Simulation summary

## intermetallic YCuSn in P6_3/mmc
r²SCAN results
ρ × λ (worst axis): 50.6 ×10⁻¹⁶ Ω m²

## intermetallic La3Ni2Sn4 in C2/m
r²SCAN results
ρ × λ (worst axis): 44.5 ×10⁻¹⁶ Ω m²

## scandium iridium germanide Sc6IrGe2 in P-62m
r²SCAN results
ρ × λ (worst axis): 47.6 ×10⁻¹⁶ Ω m²
current spin polarisation P: 28 %

## intermetallic ScMgTi in P4/nmm
r²SCAN results
ρ × λ (worst axis): 40.6 ×10⁻¹⁶ Ω m²

## hafnium copper silicide Hf4CuSi4 in C2/m
r²SCAN results
ρ × λ (worst axis): 24.6 ×10⁻¹⁶ Ω m²

## intermetallic RhPdSn6 in C2/m
r²SCAN results
ρ × λ (worst axis): 23.8 ×10⁻¹⁶ Ω m²

## magnesium chromium germanide MgCr6Ge6 in Amm2
r²SCAN results
ρ × λ (worst axis): 111 ×10⁻¹⁶ Ω m²

## intermetallic Ba5Pd2Ga in I4/mcm
r²SCAN results
ρ × λ (worst axis): 64.9 ×10⁻¹⁶ Ω m²
current spin polarisation P: -2 %

## intermetallic NiPd4Al5 in P4/mmm
r²SCAN results
ρ × λ (worst axis): 9.97 ×10⁻¹⁶ Ω m²

## intermetallic NbCo in Cmcm
r²SCAN results
ρ × λ (worst axis): 41.1 ×10⁻¹⁶ Ω m²

## cobalt gold antimonide CoAuSb6 in C2/m
r2SCAN+rVV10 results
ρ × λ (worst axis): 26.3 ×10⁻¹⁶ Ω m²
current spin polarisation P: 35 %

## intermetallic CoNi3Ga4 in I4/mmm
r²SCAN results
ρ × λ (worst axis): 23.7 ×10⁻¹⁶ Ω m²

## NpSbSe4 in C2/m
r2SCAN+rVV10 results
ρ × λ (worst axis): 119 ×10⁻¹⁶ Ω m²

## intermetallic SrCuAu4Sn2 in R-3m
r²SCAN results
ρ × λ (worst axis): 112 ×10⁻¹⁶ Ω m²

## hafnium iron carbide Hf3FeC in Cmcm
r²SCAN results
ρ × λ (worst axis): 60.3 ×10⁻¹⁶ Ω m²

## intermetallic Ti4Co2Ni3 in C2/m
r²SCAN results
ρ × λ (worst axis): 19.9 ×10⁻¹⁶ Ω m²
current spin polarisation P: -2 %